Compound & System & Method & Remark & Change in ionization potential relative to the bare film (from the bulk VBM, averaged over both surfaces) [eV] \\
\hline
slab model of the orthorhombic Pca21 Hf0.5Zr0.5O2 (111) surface (free-standing, 5 cation layers) & polar c axis, layer-by-layer Hf/Zr ordering, 3 adsorbed NH3 per face per 45 Å² surface unit cell & one-shot HSE06 on r2SCAN+rVV10 orbitals and geometries & not checked against measurements; sensitive to the arrangement of H & -2.71 \\
free-standing (110) slab of tetragonal (P42/nmc) ZrO2 with 2 cation layers & H2O adsorbed on both surfaces at 2 per 26 Å² each, indexed to lattice parameters 3.6, 3.6 and 5.2 Å & one-shot HSE06 on r2SCAN+rVV10 orbitals and geometries & not checked against measurements; the bare film was held to its symmetry; sensitive to the arrangement of H & -1.45 \\
5-cation-layer unsupported (110) slab of polar Pmn2_1 HfO2 & HF adsorbed on both surfaces at 1 per 47 Å² each, indexed to lattice parameters 3.4, 5.1 and 3.8 Å & one-shot HSE06 on r2SCAN+rVV10 orbitals and geometries & not checked against measurements; sensitive to the arrangement of H & 0.50 \\
freestanding corundum-type Al2O3 (α phase, R-3c) nanosheet with (11-20) faces and a thickness of 6 cation layers & HF adsorbed on both surfaces at 2 per 36 Å² each, indexed to lattice parameters 4.8, 4.8 and 13.0 Å & one-shot HSE06 on r2SCAN+rVV10 orbitals and geometries & not checked against measurements; sensitive to the arrangement of H & -0.76 \\
freestanding rutile-type TiO2 (P42/mnm) nanosheet with (110) faces and a thickness of 4 cation layers & 2×1 supercell, 1 NH3 adsorbed on each surface per 38 Å² cell & one-shot HSE06 on r2SCAN+rVV10 orbitals and geometries & not checked against measurements; sensitive to the arrangement of H & -1.88 \\